{"compound": "HF₂⁻ attack on Ge(OH)₃-F in water leading to Ge–F cleavage", "system": "3 additional explicit water molecules, 1 M etchant, associative mechanism", "method": "r2SCAN-D4/SMD//B3LYP-D4", "remark": "this method missed its lab check", "effective activation Gibbs energy at 25 °C (maximum rise above the lowest preceding minimum, reactants included) [kJ/mol]": 25.9, "base-10 logarithm of the per-bond Eyring rate in s⁻¹ at 25 °C and an etchant concentration of 1 mol L⁻¹": 8.3}
{"compound": "reaction of HF with Hf(OH)₃–OHf(OH)₃ (model compound for HfO₂) that cleaves the Hf–O linkage in aqueous solution", "system": "2 additional explicit water molecules, 1 M etchant, alternative to the lowest pathway found, incoming group binds to the metal first", "method": "r2SCAN-D4/SMD//B3LYP-D4", "remark": "this method missed its lab check; the metal has fewer neighbors than in many solids, so may react far more easily than its film; the metal may hold too few waters; ωB97M-V's barriers on metals are below measured ones; forms with a further bridge, which can be much lower, were left out", "effective activation Gibbs energy at 25 °C (maximum rise above the lowest preceding minimum, reactants included) [kJ/mol]": 47.0}
{"compound": "Si–Si cleavage step in silicon wet etching by aqueous HO₂⁻ (cluster model Si(SiH₃)F₂-SiH₃, no O–O cleavage)", "system": "3 additional explicit water molecules, 1 M etchant, associative mechanism", "method": "ωB97M-V/SMD//B3LYP-D4", "remark": "this method missed its lab check; another of the molecules may react from a side branch more easily", "effective activation Gibbs energy at 25 °C (maximum rise above the lowest preceding minimum, reactants included) [kJ/mol]": 60.8, "base-10 logarithm of the per-bond Eyring rate in s⁻¹ at 25 °C and an etchant concentration of 1 mol L⁻¹": 2.1}
{"compound": "aqueous oxidation of the Si-Sb bond of SiH2(OH)-SbH2 (a cluster model of antimony-doped silicon) by peracetic acid with HF", "system": "3 extra waters included explicitly, relative to the preassociated etchant at 1 M, single-step oxidation path", "method": "ωB97M-V/SMD//B3LYP-D4", "remark": "this method missed its lab check", "effective activation Gibbs energy at 25 °C (maximum rise above the lowest preceding minimum, reactants included) [kJ/mol]": 76.4, "lg(k/s⁻¹) per bond from Eyring theory at 25 °C and c(preassociated etchant) = 1 mol/L": -0.6}